First-principles data

Formula  Case  Theory  Result
cyclo-CH2CH2CH2CH2CH2CH2CH2CH_ads at the Ir(211) surface  -  rev-vdW-DF2  net Bader charge on the adsorbate -0.04 e; work function change on adsorption (one adsorbate per 1.09 nm²) -0.96 eV; highest harmonic wavenumber of the adsorbate 2971 cm-1
(benzene)(1,3-cyclohexadiene)ruthenium adsorbed on hydroxylated monoclinic HfO2(-111), with 2.3 terminal OH and 2.3 bridging OH per nm²  coverage 0.76 per nm², intact  r2SCAN+rVV10  net Bader charge on the adsorbate 0.03 e; vacuum level shift on adsorption -0.47 eV
Ru(CH3C(O)CHC(CH2)O)* on Ru(10-11)  -  rev-vdW-DF2  net Bader charge on the adsorbate -0.75 e; work function change on adsorption (one adsorbate per 0.93 nm²) -0.44 eV; highest harmonic wavenumber of the adsorbate 3050 cm-1
CNH adsorbed on Si/Ti-terminated C54-TiSi2(131) (axes a < b < c)  -  rev-vdW-DF2  net Bader charge on the adsorbate -2.13 e; work function change on adsorption (one adsorbate per 1.11 nm²) -0.13 eV; highest harmonic wavenumber of the adsorbate 3325 cm-1